Simulation summary

| crystal | space group | theory | remark | result |
|---|---|---|---|---|
| V2O9P2 | Pnma | r2SCAN+U | - | electron effective mass m* 47.00 m_e |
| V3Zn2C (vanadium zinc carbide) | P4132 | r²SCAN | - | PDOS(EF) of vanadium 3d orbitals per eV per atom of V 0.85; PDOS(EF) of zinc 3d orbitals per eV per atom of Zn 0.022; PDOS(EF) of carbon 2p orbitals per eV per atom of C 0.067 |
| Sr3Si5 | Fdd2 | r²SCAN | - | plasma frequency 0.88 eV; rms band velocity at the Fermi level 2.14 ×10⁵ m/s; λ × ρ0 153 ×10⁻¹⁶ Ω m²; minimum plasma energy ħω_p 0.69 eV; maximum plasma frequency 0.96 eV; resistivity–mean free path product along the best axis 129 ×10⁻¹⁶ Ω m² |
| intermetallic LaScPt2Zn | I-4m2 | r²SCAN | - | interband imaginary permittivity ε″ at 3 eV 11; interband imaginary permittivity ε″ at 5 eV 7.1 |
| HgPSeS2 | P-1 | r2SCAN+rVV10 | - | cell volume per atom 24.3 Å3/atom |
| Cs2ThB2O6 | R-3m | r²SCAN | - | electron mass m* in the basal (ab) plane 0.97 m_e; electron effective mass along the c axis 0.73 m_e |
| ZrPd2Al5 | I4/mmm | r²SCAN | - | optical absorption per unit volume of a small spherical particle in water between 400 and 700 nm 12 μm²/μm³; optical absorption per unit volume of a small spherical particle in water between 700 and 1350 nm 4.2 μm²/μm³ |
| ScAlGe | Pnma | r²SCAN | - | interband imaginary permittivity ε″ at 3 eV 18; interband imaginary permittivity ε″ at 5 eV 12 |
| K2PtCl4F2 | I4/mmm | HSE | - | calculated smallest valence-to-conduction band separation at the same k-point 3.34 eV; calculated Eg^SOC 3.19 eV; calculated minimum direct band gap with spin-orbit coupling 3.19 eV |
| C7H7N5 | P21/c | r2SCAN+rVV10 | - | electron effective mass for density of states calculations 2.9 m_e; conduction band effective density of states Nc at 300 K 1.3e+20 cm^-3; energy of the next conduction band above the lowest one 0.00 eV; mh* 7.7 m_e; valence-band density-of-states effective mass 8.7 m_e; valence band effective density of states Nv at 300 K 6.4e+20 cm^-3 |
| La2Ag3Al4Sn | P-4m2 | r²SCAN | - | cell volume per atom 21.9 Å3/atom |
| Fe3Ir | P4/mmm | r²SCAN | - | magnetization M 2.40 μ_B/atom |
| intermetallic Pd12PtCu3 | P4/mmm | r²SCAN | - | cell volume per atom 14.4 Å3/atom |
| intermetallic V3Ni4Pt | I4/mmm | r²SCAN | metallic, and in good metals electrons carry most of the heat | bulk/shear modulus ratio 2.36; speed of sound (longitudinal) 5.95 km s⁻¹; transverse sound velocity 3.09 km s⁻¹; mean sound speed 3.46 km s⁻¹; Debye temperature θD 450 K; amorphous limit of the lattice thermal conductivity 1.3 W m⁻¹ K⁻¹ |
| C16H20Mo6N6NiO22 | P-1 | HSE | - | calculated smallest valence-to-conduction band separation at the same k-point 3.38 eV |
| CuFe3P4O16 | Pm | r2SCAN+U | - | electron effective mass for density of states calculations 4.4 m_e; conduction band effective density of states Nc at 300 K 2.3e+20 cm^-3; CB1–CB2 separation within the CBM spin channel 0.02 eV; mh* 6.0 m_e; valence-band density-of-states effective mass 4.5 m_e; valence band effective density of states Nv at 300 K 2.4e+20 cm^-3 |